Task: estimate the r²SCAN on r²SCAN+rVV10 geometries result for a C atom (in CF; bonded to F, and to 3 Al of the surface) of reacted CF2 (split into CF (on Al) and F (on Al)) on bare Al(111) (coverage 0.91 per nm²) (remark: other products may be lower).
Answer: Q_Bader of C (ground state) -1.28 e, final-state Bader charge of C, including the core-hole charge -1.31 e and adsorbate Bader electron gain in the core-hole state (overstates charge transfer) 0.77

Task: estimate the r²SCAN+rVV10 result for the reaction O-H* + hexyne → O-(hexyne·H)* (hexyne = 3-hexyne) on amorphous SiO₂ with 4.1×10¹⁴ OH/cm² (A = 1.45 nm² per cell) (remark: this method missed its lab check on barriers; one patch of a glass that a learned potential made; the slab has a lower form).
Answer: ΔE‡ (from the adsorbed state) 1.56 eV and ETS − E(separated reactants) 0.68 eV

Task: estimate the HSE06 result for interstitial F next to interstitial O in diamond cubic Si (space group Fd-3m) (charge 0, spin 1/2, about Cs symmetry, nucleus: O with 2 Si at 1.61 to 1.65 Å, part of the defect, 3.42 Å from the atom with the most spin) (remark: this charge is never the stable one).
Answer: ¹⁷O HFC principal value Aii (lowest in magnitude) -2.40 MHz, oxygen-17 hyperfine interaction tensor eigenvalue with the middle absolute value -2.51 MHz, ¹⁷O principal hyperfine coupling constant (largest in magnitude) -3.81 MHz and core-polarization contribution to the ¹⁷O isotropic hyperfine coupling constant 0.29 MHz

Task: estimate the optB88-vdW//rev-vdW-DF2 result for the reaction Mo(CH3NCH2)(N(CH3)2)* → Mo(N(CH3)2)* + CH3NCH2* on Mo/N-terminated β-Mo2N(001) (remark: the same calculation in rev-vdW-DF2 missed its lab check; the saddle has no imaginary mode on a rigid slab).
Answer: forward barrier Ea,fwd, referenced to the adsorbed reactant 1.30 eV

Task: estimate the PBEsol result for the migration of a substitutional Ag impurity atom into a neighboring V_Ir in iridium (space group Fm-3m) (2.72 Å hop along (0, 0.5, 0.5) in fractional coordinates) (remark: not checked against measurements).
Answer: migration barrier 1.15 eV

Q: What does r2SCAN give for a freestanding 3.93 nm (100) film of copper (space group Fm-3m) (decomposed using atomic-sphere projections, conduction along [011] at 300 K, film of 22 atomic planes)?
A: The ballistic conductance projected onto layer 7 from the top, normalized to the total is 4.6 %, the ballistic conductance projected onto layer 8 from the top, normalized to the total is 4.6 %, the ballistic conductance projected onto layer 9 from the top, normalized to the total is 4.6 %, the ballistic conductance projected onto layer 10 from the top, normalized to the total is 4.6 % and the ballistic conductance projected onto layer 11 from the top, normalized to the total is 4.6 %.

Task: estimate the rev-vdW-DF2//r²SCAN+rVV10 result for the reaction [C4H11O3P]* + Ru(PhEt)(Et-chd) → [C4H11O3P]Ru(PhEt)* + Et-chd (Ru(PhEt)(Et-chd) = (1-ethyl-1,4-cyclohexadiene)(ethylbenzene)ruthenium) at a full inhibitor layer of butylphosphonic acid (bound by BuPO3H2 → PC4H10O3* + ½ H2; 5.7 per nm²) on bare Ru(0001) surface (A = 1.57 nm² per cell) (remark: not checked against measurements; crowded by its periodic images; from a constrained structure, not a true saddle; its electronic state is in doubt; the reference layer relaxed to a lower form).
Answer: ΔE‡ (from the adsorbed state) 7.18 eV

Task: estimate the DD-RSH-CAM result for interstitial Mo in ferroelectric LiNbO3 (space group R3c) (remark: a lower state may be missing; less sure for a partly filled d or f shell; a charge may not be stable; this method missed its lab check).
Answer: (+/2+) double donor level above the valence band 5.09 eV, (+/2+) double donor level below the conduction band 1.20 eV, (0/+) donor level above the valence band 5.17 eV and (0/+) donor level below the conduction band 1.13 eV